Computed values

* Ba2PO3N in No. 62: r2SCAN meta-GGA stiffness matrix element C44 32.4 GPa, stiffness matrix element C55 44.6 GPa, stiffness matrix element C66 47.2 GPa
* MnPt2Sn4 in No. 166: r2SCAN meta-GGA Sn 5p orbital occupancy per atom 2.6, mean energy of the filled tin 5p states measured from the Fermi level -3.56 eV
* C12H12CdI2N6 in No. 2: HSE06 hybrid DFT computed smallest valence-to-conduction band separation at the same k-point 2.33 eV, computed fundamental gap including spin–orbit effects 2.23 eV, computed SOC-corrected minimum direct gap 2.23 eV
* KMoCl6 in No. 15: r²SCAN+U+rVV10 separation of the two highest valence bands in the VBM spin channel 0.36 eV
* AgCrTe2 in No. 160: r²SCAN+rVV10 stiffness matrix element C11 85.7 GPa, stiffness matrix element C12 33.6 GPa, stiffness matrix element C13 48.1 GPa, stiffness matrix element C33 112 GPa, stiffness matrix element C44 14.7 GPa, stiffness matrix element C14 -3.5 GPa
* Ba2AcMoO6 in No. 14: r²SCAN+U shifted to the HSE06 gap static refractive index n(0) 2.19, ε_inf 4.77, refractive index at 589 nm 1.87, zero-frequency electronic birefringence Δn(0) 0.037, birefringence Δn at 589 nm 0.368, direct-transition absorption onset at α = 1 × 10⁴ cm⁻¹ 1.85 eV
* Rh2Te2BrCl in No. 8: r²SCAN+rVV10 electron effective mass perpendicular to the ab plane 0.40 m₀, m_e*[010] 0.41 m₀, electron effective mass m_e* along the a direction 0.82 m₀
* La2IrPdC in No. 123: r2SCAN meta-GGA spectral reflectance R(λ) at 450 nm 50 %, spectral reflectance R(λ) at 550 nm 51 %, spectral reflectance R(λ) at 633 nm 54 %, spectral reflectance R(λ) at 650 nm 55 %